Calculated properties

* KNa₃Al₄Te₆ (space group C2/m, monoclinic), (021)-oriented surface: DFT (r2SCAN) surface energy 0.3 J/m2
* PdH2S4 (space group C2/m), (001) surface: r2SCAN+rVV10 surface energy 0.2 J/m2
* Bi2MgTe4 (space group C2/m), (011) surface: r2SCAN+rVV10 surface energy 0.4 J/m2
* BaSr3Ag4 (space group Pm), (201) surface: DFT (r2SCAN) surface energy 0.5 J/m2
* Ho₃CuGeS₇ (space group P6₃, hexagonal), (101̄0)-oriented surface: DFT (r2SCAN) surface energy 0.7 J/m2
* Cs₂Au (space group P3̄m1, trigonal), (011̄2)-oriented surface: r2SCAN+rVV10 surface energy 0.1 J/m2
* V₃Ni₁₃Cu₂ (space group Cmmm, orthorhombic), (131)-oriented surface: DFT (r2SCAN) surface energy 2.6 J/m2
* Fe₆Ga₅ (space group C2/m, monoclinic), (201)-oriented surface: DFT (r2SCAN) surface energy 1.7 J/m2
* Cs2ThCl4F2 (space group C2/m), (31-1) surface: r2SCAN+rVV10 surface energy 0.2 J/m2
* ordered Mg₀.₅Cd₀.₅S (space group R32, rhombohedral), (011̄5)-oriented surface: DFT (r2SCAN) surface energy 0.4 J/m2
* Ca₃SbN (space group Cmcm, orthorhombic), (111)-oriented surface: DFT (r2SCAN) surface energy 0.6 J/m2
* Na3SbO4 (space group P2/c), (10-1) surface: r2SCAN+rVV10 surface energy 0.8 J/m2